Computed values

At the r2SCAN0 level, Li₂InBS₄ in #42 shows a theoretical energy band gap of 3.82 eV.

According to PET-OMAD-S (machine-learned potential), TiTaRe2Mo2 in Imm2 (at 10 GPa) has a mean atomic volume of 15.6 Å^3/atom.

At the PBEsol+DMFT level, BaNbP₂O₈ in #164 shows a theoretical energy band gap of 0.00 eV.

At the vdW-DF-C09 level, BaAl₂ZrO₆ in #14 (P = 10 GPa) shows a harmonic mean of the directional hole effective masses of 1.411 m_e.

At the revTPSS level, LuCuO3 in R-3c shows a near-Fermi-level density of states (DOS, window half-width ≈ 0.2 eV) of 0.243 states/eV per atom.

According to DFT (PBEsol), CoPt₆Fe₅ in #65 (P = 5 GPa) has a unit cell dimension a of 3.767 Å, a unit cell dimension b of 11.31 Å, a c of 7.366 Å, a ρ of 15.97 g/cm^3, a mean distance to the closest neighbouring atom of 2.621 Å and a minimum distance from Co to its nearest neighbors of 2.623 Å.

At the DFT (PBEsol) level, La₄GeAsTe₂ in #10 (remark: without LO-TO splitting) shows a highest phonon wavenumber at q = 0 (without LO–TO splitting) of 165 1/cm.

At the MACE-MPA-0 (machine-learned potential) level, HfZr2Co9 in R-3m (-1% biaxial strain in the (0001) plane) shows a mean atomic volume of 13.2 Å^3/atom.